DFT results

reaction Mo(PhEt)2* → Mo(PhEt)* + PhEt* on Mo(110) precovered with 4.6 H per nm², 1.75 nm² cell, PhEt: ethylbenzene by harmonic transition-state theory on r2SCAN+rVV10//rev-vdW-DF2 (remark: the same calculation in rev-vdW-DF2 missed its lab check on clean surfaces' barriers; the path may rise further; only an estimate, as no saddle converged; may be too fast, as any rise to the separated fragments isn't counted) -> log10 of the forward rate constant in s⁻¹ at 200 °C -0.4, log10 of the forward rate constant in s⁻¹ at 300 °C 1.8, log10 of the forward rate constant in s⁻¹ at 400 °C 3.3
reaction Ru(cymene)(chd)* + O* → Ru(cymene)* + cyclo[CH(O)CH2CH2CHCHCH]* on Ru(10-15), chd: 1,3-cyclohexadiene, cymene: p-cymene by harmonic transition-state theory on r2SCAN+rVV10//rev-vdW-DF2 (remark: the same calculation in rev-vdW-DF2 missed its lab check on barriers; an adsorbate's ring lies on the surface, and has nearly left its metal; the barrier may be far too high, as the path may not begin at the reactant's lowest pose; only an estimate, as no saddle converged) -> log10 of the forward rate coefficient in s⁻¹ per surface site at 200 °C, for unit coverages of the reactants -5.7, log10 of the forward rate coefficient in s⁻¹ per surface site at 300 °C, for unit coverages of the reactants -2.3, log10 of the forward rate coefficient in s⁻¹ per surface site at 400 °C, for unit coverages of the reactants 0.1, log10 of the backward rate constant in site⁻¹ s⁻¹ at 300 °C and unit coverages 3.5
the reaction Rh(cyclo[C(CHCH3)CHCHCHCH])(chd)* → Rh(chd)* + cyclo[C(CHCH3)CHCHCHCH]* on Rh(211), chd: 1,3-cyclohexadiene by harmonic transition-state theory on r2SCAN+rVV10//rev-vdW-DF2 (remark: the same calculation in rev-vdW-DF2 missed its lab check on barriers; an adsorbate's ring lies on the surface, and has nearly left its metal; the slab's lower magnetic state isn't used) -> log10 of the forward rate constant in s⁻¹ at 200 °C 9.4, log10 of the forward rate constant in s⁻¹ at 300 °C 9.9, log10 of the forward rate constant in s⁻¹ at 400 °C 10.3
Hf(CH3O)(CH3)(ads) → Hf(CH3O)(ads) + CH3(ads) on HfSi(210) (Si termination, cell axes b < c < a) by harmonic transition-state theory on optB88-vdW//rev-vdW-DF2 (remark: the same calculation in rev-vdW-DF2 missed its lab check on barriers) -> log10 of the forward rate constant in s⁻¹ at 200 °C -2.9, log10 of the forward rate constant in s⁻¹ at 300 °C -0.2, log10 of the forward rate constant in s⁻¹ at 400 °C 1.7, log10 of the backward rate constant in site⁻¹ s⁻¹ at 300 °C and unit coverages 10.5
acac ligand detachment from Ir(acac)3* to give Ir(acac)2* + acac* on Ir(111) with Al preadsorbed at 11.2 × 10¹⁴ atoms/cm², 1.61 nm² cell, acac: acetylacetonate by harmonic transition-state theory on RPBE//rev-vdW-DF2 (remark: the surface itself rearranges; the layer rearranges into a higher form than its reference, and a lower one may exist; the search may have missed a lower arrangement of the layer; DFT didn't follow the whole path; may be too fast, as any rise to the separated fragments isn't counted; the reactant is unbound in this method, so this means little) -> log10 of the forward rate constant in s⁻¹ at 200 °C 9.9, log10 of the forward rate constant in s⁻¹ at 300 °C 10.5, log10 of the forward rate constant in s⁻¹ at 400 °C 10.9
AlI3(ads) → AlI2(ads) + I(ads) over EtCp-precovered (3.0 per nm²) Al/Ni-terminated NiAl(110), surface cell area 1.64 nm² by harmonic transition-state theory on rev-vdW-DF2 (remark: this method missed its lab check on clean surfaces' barriers; an adsorbed state may be short-lived; it may split as it lands; the saddle has no imaginary mode on a rigid slab; may be too fast, as any rise to the separated fragments isn't counted) -> log10 of the forward rate constant in s⁻¹ at 200 °C -0.3, log10 of the forward rate constant in s⁻¹ at 300 °C 1.9, log10 of the forward rate constant in s⁻¹ at 400 °C 3.5
reaction cyclo[CH(SiH2)CHCHCHCH]* → cyclo[CH(SiH)CHCHCHCH]* + H* on Si-terminated Mo5Si3(110) by harmonic transition-state theory on optB88-vdW//rev-vdW-DF2 (remark: the same calculation in rev-vdW-DF2 missed its lab check on barriers) -> log10 of the forward rate constant in s⁻¹ at 200 °C 7.6, log10 of the forward rate constant in s⁻¹ at 300 °C 8.6, log10 of the forward rate constant in s⁻¹ at 400 °C 9.2, log10 of the backward rate constant in site⁻¹ s⁻¹ at 300 °C and unit coverages 8.0
step MoF5* + SiI3* → MoF4* + SiFI3* on the Mo/Si-terminated (110) facet of tetragonal MoSi2 by harmonic transition-state theory on optB88-vdW//rev-vdW-DF2 (remark: the same calculation in rev-vdW-DF2 missed its lab check on barriers; only an estimate, as no saddle converged; further bonds break past the saddle) -> log10 of the forward rate coefficient in s⁻¹ per surface site at 200 °C, for unit coverages of the reactants 5.0, log10 of the forward rate coefficient in s⁻¹ per surface site at 300 °C, for unit coverages of the reactants 6.5, log10 of the forward rate coefficient in s⁻¹ per surface site at 400 °C, for unit coverages of the reactants 7.5, log10 of the backward rate constant in site⁻¹ s⁻¹ at 300 °C and unit coverages -1.8
the reaction Ni(CH2CHCH2)2* → Ni(CH2CHCH2)(CH2CHCH)* + H* on Ni-terminated δ-Ni2Si(100) (axes b < a < c) precovered with 6.7 CH3 per nm², 1.05 nm² cell by harmonic transition-state theory on rev-vdW-DF2 (remark: this method missed its lab check on clean surfaces' barriers; the surface itself rearranges; the layer rearranges into a higher form than its reference, and a lower one may exist; getting through the layer probably has a higher barrier; may be too fast, as any rise to the separated fragments isn't counted) -> log10 of the forward rate constant in s⁻¹ at 200 °C 3.6, log10 of the forward rate constant in s⁻¹ at 300 °C 5.0, log10 of the forward rate constant in s⁻¹ at 400 °C 6.0, log10 of the probability of reaction per impinging gas molecule at 300 °C, provided the layer does not block it -7.7
reaction cyclo[C(CH2CH3)(Si)CHCHCHCH]* → (EtCp)* + Si* on Co/Si-terminated CoSi2(110) by harmonic transition-state theory on rev-vdW-DF2 (remark: this method missed its lab check on barriers) -> log10 of the forward rate constant in s⁻¹ at 200 °C 6.4, log10 of the forward rate constant in s⁻¹ at 300 °C 7.5, log10 of the forward rate constant in s⁻¹ at 400 °C 8.3, log10 of the backward rate constant in site⁻¹ s⁻¹ at 300 °C and unit coverages 7.5
the reaction Ti(CH3)(Cp)* → Ti(Cp)* + CH3* on Si/Ti-terminated C54-TiSi2(131) (axes a < b < c) by harmonic transition-state theory on r2SCAN+rVV10//rev-vdW-DF2 (remark: the same calculation in rev-vdW-DF2 missed its lab check on barriers) -> log10 of the forward rate constant in s⁻¹ at 200 °C 1.0, log10 of the forward rate constant in s⁻¹ at 300 °C 3.1, log10 of the forward rate constant in s⁻¹ at 400 °C 4.6, log10 of the backward rate constant in site⁻¹ s⁻¹ at 300 °C and unit coverages 8.1
reaction Si2H6(a) + Br(a) → SiH3SiH2(a) + HBr(a) on Sc/Si-terminated (010) ScSi (axis setting c < a < b) by harmonic transition-state theory on RPBE//rev-vdW-DF2 (remark: no saddle, and the path may rise further) -> log10 of the forward rate coefficient in s⁻¹ per surface site at 200 °C, for unit coverages of the reactants -16.3, log10 of the forward rate coefficient in s⁻¹ per surface site at 300 °C, for unit coverages of the reactants -10.8, log10 of the forward rate coefficient in s⁻¹ per surface site at 400 °C, for unit coverages of the reactants -7.0, log10 of the backward rate constant in site⁻¹ s⁻¹ at 300 °C and unit coverages 8.2
the reaction SiH3CH3* → SiH2CH3* + H* on Si-terminated NbSi2(10-12) precovered with 6.5 Br per nm², 1.53 nm² cell by harmonic transition-state theory on optB88-vdW//rev-vdW-DF2 (remark: the same calculation in rev-vdW-DF2 missed its lab check on clean surfaces' barriers; the surface itself rearranges; an adsorbed state may be short-lived) -> log10 of the forward rate constant in s⁻¹ at 200 °C 2.6, log10 of the forward rate constant in s⁻¹ at 300 °C 4.1, log10 of the forward rate constant in s⁻¹ at 400 °C 5.1
PCH3* → CH3* + P* step on the (101) face of Al/Cu-terminated θ-CuAl2 by harmonic transition-state theory on RPBE//rev-vdW-DF2 -> log10 of the forward rate constant in s⁻¹ at 200 °C -0.3, log10 of the forward rate constant in s⁻¹ at 300 °C 2.0, log10 of the forward rate constant in s⁻¹ at 400 °C 3.6, log10 of the backward rate constant in site⁻¹ s⁻¹ at 300 °C and unit coverages 1.0
cleavage of hydrogen from surface-bound NH3, with NH2 and H both staying adsorbed, on Ni2Al3(10-11) terminated by aluminum by harmonic transition-state theory on RPBE//rev-vdW-DF2 -> log10 of the forward rate constant in s⁻¹ at 200 °C 5.0, log10 of the forward rate constant in s⁻¹ at 300 °C 6.3, log10 of the forward rate constant in s⁻¹ at 400 °C 7.2, log10 of the backward rate constant in site⁻¹ s⁻¹ at 300 °C and unit coverages -1.7, log10 γ at 300 °C, γ = reaction probability per gas-surface collision -2.9
the reaction SiH2I2* → SiHI2* + H* on Si-terminated TaSi2(10-12) precovered with 7.9 Br per nm², 1.53 nm² cell by harmonic transition-state theory on rev-vdW-DF2 (remark: this method missed its lab check on clean surfaces' barriers; the surface itself rearranges; an adsorbed state may be short-lived; it may split as it lands; the layer has a lower arrangement that the search missed; the layer rearranges into a higher form than its reference, and a lower one may exist; may include a further rebuilding of the surface; the barrier may be far too high, as the top wasn't joined to the reactant; no saddle, as the path falls straight to the products) -> log10 of the forward rate constant in s⁻¹ at 200 °C -9.0, log10 of the forward rate constant in s⁻¹ at 300 °C -5.3, log10 of the forward rate constant in s⁻¹ at 400 °C -2.7
the reaction SiH3N(CH3)2* → N(CH3)2* + SiH3* on Si-terminated PtSi(011) (axes b < a < c) precovered with 3.8 CH3 per nm², 1.58 nm² cell by harmonic transition-state theory on optB88-vdW//rev-vdW-DF2 (remark: the same calculation in rev-vdW-DF2 missed its lab check on clean surfaces' barriers; may be too fast, as any rise to the separated fragments isn't counted) -> log10 of the forward rate constant in s⁻¹ at 200 °C 8.2, log10 of the forward rate constant in s⁻¹ at 300 °C 8.9, log10 of the forward rate constant in s⁻¹ at 400 °C 9.4
the reaction Hf(cyclo[C(CH2)CHCHCHCH])(MeCp)* → Hf(MeCp)* + cyclo[C(CH2)CHCHCHCH]* on Hf/N-terminated HfN(100) by harmonic transition-state theory on optB88-vdW//rev-vdW-DF2 (remark: the same calculation in rev-vdW-DF2 missed its lab check on barriers; an adsorbate's ring lies on the surface, and has nearly left its metal; the barrier may be far too high, as the path may not begin at the reactant's lowest pose; DFT didn't follow the whole path) -> log10 of the forward rate constant in s⁻¹ at 200 °C -2.3, log10 of the forward rate constant in s⁻¹ at 300 °C 0.4, log10 of the forward rate constant in s⁻¹ at 400 °C 2.3
the reaction Pt(CH3)* → Pt* + CH3* on Pt(111) by harmonic transition-state theory on optB88-vdW//rev-vdW-DF2 (remark: the same calculation in rev-vdW-DF2 missed its lab check on barriers; the barrier may be far too high, as the top wasn't joined to the reactant; no saddle, as the path falls straight to the products) -> log10 of the forward rate constant in s⁻¹ at 200 °C 5.6, log10 of the forward rate constant in s⁻¹ at 300 °C 6.8, log10 of the forward rate constant in s⁻¹ at 400 °C 7.5, log10 of the backward rate constant in site⁻¹ s⁻¹ at 300 °C and unit coverages 8.7
reaction SiCH3* → CH3* + Si* on Ni/Si-terminated NiSi(010) (axes b < a < c) by harmonic transition-state theory on optB88-vdW//rev-vdW-DF2 (remark: the same calculation in rev-vdW-DF2 missed its lab check on barriers) -> log10 of the forward rate constant in s⁻¹ at 200 °C 2.6, log10 of the forward rate constant in s⁻¹ at 300 °C 4.3, log10 of the forward rate constant in s⁻¹ at 400 °C 5.4, log10 of the backward rate constant in site⁻¹ s⁻¹ at 300 °C and unit coverages 5.3
Ru(C6H6)* → Ru* + C6H6* (RuAl(100), Al-terminated, precovered with 9.3 Al nm⁻²), surface cell area 1.07 nm² by harmonic transition-state theory on rev-vdW-DF2 (remark: this method missed its lab check on clean surfaces' barriers; only an estimate, as no saddle converged) -> log10 of the forward rate constant in s⁻¹ at 200 °C 1.0, log10 of the forward rate constant in s⁻¹ at 300 °C 3.2, log10 of the forward rate constant in s⁻¹ at 400 °C 4.8, log10 of the backward rate constant in site⁻¹ s⁻¹ at 300 °C and unit coverages 8.9
the reaction Si3H8* → SiH3SiHSiH3* + H* on Si-terminated Mo3Si(110) precovered with 14.8 F per nm², 1.35 nm² cell by harmonic transition-state theory on optB88-vdW//rev-vdW-DF2 (remark: the same calculation in rev-vdW-DF2 missed its lab check on clean surfaces' barriers; the surface itself rearranges; the layer rearranges into a lower form than its reference; it may split as it lands; counts from the reactant's rearranged layer; may include a further rebuilding of the surface) -> log10 of the forward rate constant in s⁻¹ at 200 °C -3.3, log10 of the forward rate constant in s⁻¹ at 300 °C -0.8, log10 of the forward rate constant in s⁻¹ at 400 °C 0.9
reaction Al(N(CH3)2)* + H* → Al* + HN(CH3)2* on Al/Cu-terminated η2-CuAl(001) (axes b < c < a) by harmonic transition-state theory on RPBE//rev-vdW-DF2 (remark: the saddle is only one stage's, and another may be higher; a lower path, on which other bonds change too, may exist; DFT didn't follow the whole path) -> log10 of the forward rate coefficient in s⁻¹ per surface site at 200 °C, for unit coverages of the reactants 1.7, log10 of the forward rate coefficient in s⁻¹ per surface site at 300 °C, for unit coverages of the reactants 3.9, log10 of the forward rate coefficient in s⁻¹ per surface site at 400 °C, for unit coverages of the reactants 5.4, log10 of the backward rate constant in site⁻¹ s⁻¹ at 300 °C and unit coverages 5.1
Cl loss from Ti(CH3)Cl3* to give Ti(CH3)Cl2* and Cl* on the Al-terminated (110) facet of Al3Ti already carrying 17.1 Al adatoms per nm², surface cell area 1.4 nm² by harmonic transition-state theory on r2SCAN+rVV10//rev-vdW-DF2 (remark: the same calculation in rev-vdW-DF2 missed its lab check on clean surfaces' barriers; DFT didn't follow the whole path; may be too fast, as any rise to the separated fragments isn't counted) -> log10 of the forward rate constant in s⁻¹ at 200 °C 10.8, log10 of the forward rate constant in s⁻¹ at 300 °C 10.9, log10 of the forward rate constant in s⁻¹ at 400 °C 11.0, log10 γ at 300 °C, γ = reaction probability per gas-surface collision -1.5